We ran r2SCAN on r2SCAN+rVV10 geometries on a freestanding (111)-oriented ZrO$_{2}$ thin film 5 cation layers thick, cut from the ferroelectric orthorhombic Pca2_1 phase (polar axis c, with 1 HCl taken up on each face per 46 Å² cell) (remark: not checked against measurements; it may have no barrier to the lower form; sensitive to the arrangement of H; only metastable) and found that its vacuum-level shift on going from the negatively to the positively polarised face is -2.52 eV.